harmonic transition-state theory on r²SCAN+rVV10//rev-vdW-DF2 predicts that the reaction RhCl(CO)2* → RhCl(CO)* + CO* on Rh(111) precovered with 15.9 Zn per nm² (1.01 nm² cell) (remark: the same calculation in rev-vdW-DF2 missed its lab check on clean surfaces' barriers; it may split as it lands; the slab's lower magnetic state isn't used; may be too fast, as any rise to the separated fragments isn't counted) has a log10 of the forward rate constant in s⁻¹ (200 °C) of 3.2, a log10 of the forward rate constant in s⁻¹ (300 °C) of 4.9 and a log10 of the forward rate constant in s⁻¹ (400 °C) of 6.0.
HSE06 on r²SCAN geometries predicts that a Zn atom (bonded to 4 O; 3.18 Å from the defect) at interstitial H (charge +1; as a hydroxyl; nearest metals Ga at 2.5 Å, Zn at 2.6 Å, Ga at 2.7 Å, In at 2.7 Å and In at 2.8 Å) in amorphous mixed oxide of indium, gallium and zinc in the atomic proportions 1:1:2 (remark: such values missed their lab check; a learned potential made the glass; includes a lasting rearrangement of the glass) has a quadrupole coupling C_Q of ⁶⁷Zn of 28.5 MHz.
r²SCAN ΔSCF on HSE06 geometries predicts that a Si atom (bonded to 2 Si at 2.37 Å and 1 Ge at 2.56 Å; 2.0 Å from the defect's centre; 0.8 Å into the Si from the interface) at a Si vacancy (charge 0; 0.7 Å into the Si0.5Ge0.5 from the interface) in a stack of Si0.5Ge0.5 grown pseudomorphically on Si(001) (remark: atoms' shifts narrowly missed their lab check; one small model of the interface; the frozen core made Si's shifts 12% too large in test molecules; includes this model's interface dipole) has a core-level Si 2p binding-energy shift (relative to the mean line inside the Si0.5Ge0.5 without the defect) of 0.05 eV.
r²SCAN gives Ru in place of Ni at the Σ = 5 (210) symmetric tilt grain boundary (tilt axis [001]) in fluorite NiSi2 (substituting for Ni 3.0 Å from the boundary plane, one solute atom per 1.30 nm²) (remark: not checked against measurements) a segregation energy from a substitutional site in bulk NiSi2 (negative if bound) of 0.06 eV.
optB88-vdW//rev-vdW-DF2 predicts that the reaction CH2C(C)CH* → CH2CC* + CH* on Al-terminated RuAl(100) precovered with 1.9 tmm per nm² (1.07 nm² cell, tmm: trimethylenemethane) (remark: not checked against measurements) has a reaction energy (each species adsorbed separately) of 0.23 eV.
optB88-vdW//rev-vdW-DF2 predicts that the elementary step MoO2Cl2* → MoOCl2* + O* on Al-covered Mo(321) with 5.4 preadsorbed Al atoms per nm² (1.11 nm² cell) (remark: the same calculation in rev-vdW-DF2 missed its lab check on clean surfaces' barriers; it may split as it lands) has an activation barrier from the adsorbed reactant of 0.40 eV.
r²SCAN+rVV10 on rescaled rev-vdW-DF2 geometries gives F in place of one Ni atom 5.2 Å below the ferromagnetic Ni(100) surface (remark: the same calculation in rev-vdW-DF2 missed its lab check on pure metals) a substitution energy (F taken from gaseous HF minus ½ H2, Ni returned to ferromagnetic solid Ni) of 2.96 eV.
r²SCAN+rVV10 predicts that a free-standing (-111) slab of monoclinic (P21/c) ZrO2 with 6 cation layers (2×1 cell, bare, doped with 1 Si for Zr per 89 Å² cell, dopants in the outermost cation layer) (remark: not checked against measurements) has a mean effective coordination number of Si of 4.0, a mean bond length of Si of 1.639 Å, a mean Bader charge of Si of 3.19 e and a mean change in the bond vectors far from the dopants of 0.02 Å.
HSE06 gives Zr on La's site next to a vacancy of O in hexagonal La2O3 (P-3m1) (charge 0, spin 1/2, on the O site with 4 La at a mean 2.39 Å, about Cs symmetry, nucleus: La with 7 O at 2.36 to 2.69 Å, 5.85 Å from the atom with the most spin) (remark: this charge is never the stable one) a net spin on the atom (in its Voronoi cell) of 0.011 electrons, a net d spin on the atom (in its PAW sphere) of 0.003 electrons and a net f spin on the atom (in its PAW sphere) of 0.002 electrons.
HSE06 + one-dimensional multiphonon theory gives Sb substituting for Zr (Sb_Zr) in baddeleyite (ZrO2) (net spin 0 μB at charge +1 and 1 μB at charge 0) (remark: one charge is never the lowest (negative U); the host also self-traps holes; such values missed their lab check badly, and real capture can be far faster) a direct multiphonon capture cross-section at 300 K (hole capture at charge 0) of 1.5e-24 cm², a direct multiphonon capture cross-section at 450 K (hole capture at charge 0) of 2.3e-23 cm² and a direct multiphonon capture coefficient at 300 K (hole capture at charge 0) of 9.7e-18 cm³/s.
r²SCAN gives an O atom (bonded to 3 Ga; 2.50 Å from the defect) at interstitial H (charge -1; as H on metal; nearest metals Ga at 1.6 Å, Ga at 2.3 Å, Ga at 2.6 Å, Ga at 3.0 Å and Ga at 3.2 Å) in gallium zinc oxide (amorphous, 5 Ga per 1 Zn) (remark: not checked against measurements; a learned potential made the glass; usually not the lowest form at this charge; without the cell's charged background, about 0.2 eV higher per unit of positive charge; with the core hole its sign may differ) an initial-state O 1s binding-energy shift (relative to its element's mean in the defect-free film) of 0.18 eV and an initial-state O 1s binding-energy shift (relative to the same atom without the defect) of -0.06 eV.
r²SCAN on HSE06 geometries predicts that Cu substituting for Hf (Cu_Hf) in HfSiO4 (I41/amd, tetragonal) (charge -1, spin 1, about C2v symmetry, nucleus: O with 1 Si at 1.62 Å, 1 Cu at 2.18 Å and 1 Hf at 2.19 Å, 2.18 Å from the atom with the most spin, mean of 2 alike) (remark: in a test radical the isotropic part was over 25% off the all-electron value) has an isotropic ¹⁷O hyperfine coupling a of -26.3 MHz and an axial ¹⁷O hyperfine coupling b (A∥ = a + 2b) of -6.19 MHz.